Computed values

- Al2TeSSe in Cc: DFT-HSE06 computed band gap 3.34 eV
- SrCaCdAsSb in Cmc2_1, orthorhombic, under uniaxial strain of +2% in the [100] direction: DFT-PBEsol energy relative to the unstrained cell 2.568 meV/atom, uniaxial stress, positive in tension 1.443 GPa
- LaRhP in I4_1md, tetragonal, under uniaxial strain of -1.6% in the [110] direction: DFT-HSE06 lowest optical phonon at the zone centre (negative if imaginary) 86.58 cm⁻¹
- RbBiSTe in R3m, rhombohedral: DFT-PBEsol computed band gap 1.36 eV
- AlS in P6_3/mmc, hexagonal, under 1.5 GPa: rVV10 lowest optical phonon at the zone centre (negative if imaginary) 34.67 cm⁻¹
- MgLa2 in Cmcm, +1% biaxial strain in the (001) plane: DFT-PBEsol density of states within about 0.2 eV of the Fermi level 1.149 states/eV per atom, energy relative to the unstrained cell 1.361 meV/atom, mean in-plane stress, positive in tension 0.611 GPa
- CdTlP3O6 in R3, rhombohedral: DFT-r2SCAN computed band gap 3.63 eV
- ordered Sn0.25Ge0.375Si0.375 in Pm, monoclinic: DFT-r2SCAN formation energy 0.09 eV per atom
- AuCuS in Cmcm, on the lattice of AgCuS: DFT-r2SCAN (remark: without LO-TO splitting) highest zone-center phonon frequency 344 cm⁻¹
- Mn2CoSn in F-43m, cubic, under uniaxial strain of -1.2% in the [111] direction: DFT-r2SCAN lowest optical phonon at the zone centre (negative if imaginary) 140.5 cm⁻¹
- Hf2N2Se in Immm, orthorhombic: DFT-PBEsol static dielectric constant 25.1
- Na3TiF7 in R3m, rhombohedral: PET-MAD-S 1.6+D3(BJ) (machine-learned potential) elastic constant C44 32.91 GPa, highest zone-centre vibration of the computed cell 562.4 cm⁻¹, Poisson's ratio (Hill average) 0.362, longitudinal speed of sound in a polycrystal 4.730 km/s, transverse speed of sound in a polycrystal 2.202 km/s, elastic Debye temperature 319.1 K